First-principles data

| Formula | Symmetry | Case | Method | Remark | Result | expt. |
|---|---|---|---|---|---|---|
| Rb2Bi3 | Fmmm | - | DFT (PBE) | - | computed bandgap energy 0.00 eV | - |
| trigonal ScGe$_2$SbTe$_5$ | No. 156 | - | DFT-LDA | doubtful | effective mass of electrons 0.27 m₀ | - |
| orthorhombic Sc$_6$GaN$_7$ | No. 71 | - | DFT (PBEsol) | - | a 3.142 Å; length of lattice vector b 4.467 Å; c 21.89 Å; density 4.730 g cm⁻³; average nearest-neighbour interatomic distance 2.208 Å; shortest N–X distance (X in the first shell) 2.173 Å | - |
| Nb3N2 | R-3m | on the lattice of Hf3N2 | DFT (PBEsol) | - | near-Fermi-level density of states (DOS, window half-width ≈ 0.2 eV) 0.499 states/eV per atom | - |
| tetragonal Ba$_2$RuPbO$_6$ | No. 123 | - | SevenNet-l3i5 (machine-learned potential) | - | arithmetic mean of the Voigt and Reuss shear moduli 64.78 GPa; modulus of elasticity (Hill average) 161.7 GPa; C11 223.8 GPa; C12 62.52 GPa; C13 52.56 GPa; C33 185.1 GPa | - |
| LaLuAl2O6 | I-42m | - | DFT (PBEsol) | doubtful: it includes the strain energy of another functional's geometry | E$_f$ -3.41 eV per atom | - |
| monoclinic Ge$_2$BiSbS$_5$ | No. 8 | - | r2SCAN meta-GGA | - | computed bandgap energy 0.47 eV | - |
| tetragonal Co$_2$PdPtCu$_4$ | No. 99 | - | r2SCAN meta-GGA | - | near-Fermi-level density of states (DOS, window half-width ≈ 0.2 eV) 0.587 states/eV per atom; electron spin polarization in an energy window around E$_F$ -45.15 %; maximum site-projected spin moment 2.030 μ_B | - |
| orthorhombic TiWAs$_2$ | No. 44 | biaxially strained by +0.5% in the (010) plane | DFT (PBEsol) | - | maximum first-shell As–neighbour separation r$_{max}$ 2.581 Å; strain component in the direction normal to (010) -0.534 % | - |
| tetragonal Nb$_3$RuCN$_2$ | No. 107 | at 6 GPa | PW91 | - | near-Fermi-level density of states (DOS, window half-width ≈ 0.2 eV) 0.556 states/eV per atom | - |
| tetragonal ordered Zr$_{0.5}$Ti$_{0.5}$O$_2$ | No. 115 | - | mBJ | doubtful | effective mass of electrons 1.55 m₀ | - |
| 24R-SiC | - | +3% (0001) biaxial strain, out-of-plane dimension fixed | GFN1-xTB (tight binding) | - | computed bandgap energy 2.04 eV | unstrained SiC (24R, R3m): band gap = 2.73 eV (indirect, exciton energy gap (exciton binding energy not added), low temperature, optical absorption and luminescence) |
| Sc2GaAlO6 | R3 | - | GW (G0W0@PBEsol) | - | computed bandgap energy 6.86 eV | - |
| monoclinic TaMo$_3$N$_4$ | No. 10 | - | r2SCAN meta-GGA | - | near-Fermi-level density of states (DOS, window half-width ≈ 0.2 eV) 0.460 states/eV per atom | - |
| BaPdNiAs2 | I-4m2 | - | MACE-MPA-0 (machine-learned potential) | without LO-TO splitting | highest phonon wavenumber at q = 0 (without LO–TO splitting) 187 cm-1 | - |
| BaGa2As2 | P21/c | +2.4% biaxial strain in the (001) plane | PBE0 | - | computed bandgap energy 2.27 eV | - |